## SrCaPt6O8 in Pm-3
DFT-r2SCAN results
density of electronic states g(E) within roughly 0.4 eV on either side of the Fermi level: 0.194 states/eV per atom